Simulation summary

formula; system; theory; remark; lg(k_des/s⁻¹), molecular desorption, T = 250 °C
non-crystalline SiO2 with 4.1 surface OH groups per square nanometer; "WF6 adsorbed on a full inhibitor layer of (dimethylamino)trimethylsilane (bound by SiMe3(NMe2) + H* → SiC3H9* + C2H7N; 2.8 per nm²), less one molecule per cell,, supercell area of 1.45 nm²"; transition-state theory on r²SCAN+rVV10; "not checked against measurements; one patch of a glass that a learned potential made; the slab has a lower form; with estimated vibrations"; 12.9